Within r²SCAN, an O atom (bonded to 1 In and 3 Zn; 3.05 Å from the defect) at interstitial H (charge -1; as H on metal; nearest metals Zn at 1.7 Å, Zn at 1.7 Å, Ga at 2.2 Å, In at 2.8 Å and In at 3.0 Å) in InGaZnO<sub>4</sub> with an amorphous structure (remark: such values missed their lab check; a learned potential made the glass; usually not the lowest form at this charge) is found to have a quadrupole coupling C_Q of ¹⁷O of -1.96 MHz and a field-gradient asymmetry η of 0.38. the originally adsorbate-free (101) facet of anatase TiO<sub>2</sub> after an uptake of 0.9 HBr per nm² (cell area 1.16 nm²) was studied in r²SCAN+rVV10, where its shift of the vacuum level from the unmodified surface (against the potential deep in the slab) equals 0.35 eV.